[r2SCAN+rVV10] one Sb atom on unsupported monolayer h-BN with a hole formed by removing one N and its three neighbours, its 6 rim atoms each bonded to one H, transition state for permeation through the layer: shortest antimony–hydrogen distance = 2.36 Å